hydroxylated α-Al2O3 (0001) facet with bridge-bonded OH at a surface concentration of 15.3/nm², surface O atom (bonded to H and 2 Al, and to Al of the adsorbate; donating 2 H bonds to O; level with the adsorbate-free surface's top heavy atom; one of 3 alike) beside intact adsorbed Al2Cl6, coverage 0.73 per nm² by r2SCAN on r2SCAN+rVV10 geometries (remark: partly dissociated, with a bond stretched by over 18%) => Bader atomic charge q(O) in the electronic ground state -1.56 e, final-state Bader charge of O, including the core-hole charge -1.00 e, initial-state O 1s CLS range over like atoms (max − min) 0.19 eV